{"formula": "Tl3AsSe2S", "sg": "Cm", "xc": "r²SCAN", "hole effective mass (harmonic mean over directions) [m₀]": 0.443, "alloy formation enthalpy from the R3m parent compounds Tl3AsSe3 and Tl3AsS3 [meV per atom]": 1.817}
{"formula": "CuIrS2", "sg": "C2/m", "xc": "r²SCAN", "hole effective mass (harmonic mean over directions) [m₀]": 0.908}
{"formula": "CsKScInO4", "sg": "P-1", "xc": "GGA-PBEsol", "remark": "doubtful", "hole effective mass (harmonic mean over directions) [m₀]": 1.002}
{"formula": "Al4AsSb3", "sg": "I-42m", "xc": "OFR2", "hole effective mass (harmonic mean over directions) [m₀]": 0.211}
{"formula": "Cu2HgSiSSe3", "sg": "Cm", "xc": "MS-PBEl", "hole effective mass (harmonic mean over directions) [m₀]": 0.240}
{"formula": "Sn4PtS5Se5", "sg": "Cm", "case": "sheet, 1 layer", "xc": "r2SCAN+D3(BJ)", "hole effective mass (harmonic mean over directions) [m₀]": 0.489}
{"formula": "Li2PbS2Se", "sg": "Cmc21", "xc": "r²SCAN", "hole effective mass (harmonic mean over directions) [m₀]": 0.734}
{"formula": "Tl2PdClBr3", "sg": "Amm2", "xc": "GGA-PBEsol", "hole effective mass (harmonic mean over directions) [m₀]": 0.458, "arithmetic mean of the Voigt and Reuss shear moduli [GPa]": 8.11, "VRH-averaged elastic modulus E [GPa]": 20.89, "isotropic Poisson ratio (VRH)": 0.288, "longitudinal wave speed c_L in a polycrystal [km s⁻¹]": 2.158}